DFT results

Q: What does r2SCAN meta-GGA give for trirutile-type Bi2MgO6?
A: The 6s-projected electron count per Bi site in the occupied bands is 1.0, the DOS-weighted average of E − E_VBM over occupied Bi 6s states is -8.94 eV, the 6p-projected electron count per Bi site in the occupied bands is 1.1, the DOS-weighted average of E − E_VBM over occupied Bi 6p states is -4.09 eV, the 2p-projected electron count per O site in the occupied bands is 5.0 and the DOS-weighted average of E − E_VBM over occupied O 2p states is -2.18 eV.

Q: What does r2SCAN+SOC give for ordered SBr0.5Cl0.5 (No. 1)?
A: The spin splitting of the valence band is 70 meV and the SOC-induced conduction-band spin splitting is 5 meV.